DFT results

* In<sub>3</sub>AsSe<sub>6</sub> (space group P-1), arsenic-on-indium antisite (As<sub>In</sub>), 2i site at (0.35, 0.64, 0.64), under the growth conditions most favorable for the defect: r2SCAN+rVV10 with HSE06 band edges formation energy ΔE<sub>f</sub> with the Fermi level at the center of the bandgap 0.17 eV
* DyAs (space group Fm-3m), neutral As vacancy, As-rich: r²SCAN formation energy before relaxation 3.83 eV
* CaPd<sub>2</sub>F<sub>11</sub> (space group I4/mcm), (112) surface, F termination above 2 F, 2 F and Pd: r²SCAN (remark: The work function lies outside the usual range, so it may be wrong) vertical relaxation of surface fluorine (negative towards the centre of the slab) 0.32 angstrom
* YbAu2Si2 (space group I4/mmm), (101) surface, ending in half a plane of Yb over Au: r²SCAN vertical relaxation of surface ytterbium (negative towards the centre of the slab) -0.34 angstrom